DFT results

| Crystal | Case | Functional | Remark | ¹⁷O quadrupolar coupling constant C_Q [MHz] | Electric field gradient asymmetry parameter |
|---|---|---|---|---|---|
| amorphous form of InGaZnO<sub>4</sub> | O atom (bonded to 1 In, 1 Ga and 1 Zn; 3.73 Å from the defect) at an O vacancy (charge 0; the missing O was bonded to 1 In and 3 Zn; nearest metals In at 1.5 Å, Zn at 2.0 Å, Zn at 2.1 Å, Zn at 2.2 Å and Ga at 3.9 Å) | r²SCAN | such values missed their lab check; a learned potential made the glass | 3.49 | 0.59 |